Simulation summary

an O vacancy near the interface of amorphous Al2O3 on amorphous InGa3Zn2O8, 2.0 Å into the amorphous Al2O3 from interface 1 by HISS (remark: one site in one model; a metastable level in HSE06; the same calculation in HSE06 missed its lab check) → (+1/0) charge transition level above the a-InGa3Zn2O8 VBM 2.96 eV
near-interfacial V_O defect with one N atom added, a-HfO2 on a-InGa3Zn2O8, 1.0 Å into the a-HfO2 from interface 1 by HSE06 hybrid DFT (remark: one site in one model; includes a wider rearrangement of the stack; this method missed its lab check) → (+4/+3) charge transition level above the a-InGa3Zn2O8 VBM 2.14 eV, (+3/-1) charge transition level above the a-InGa3Zn2O8 VBM 2.45 eV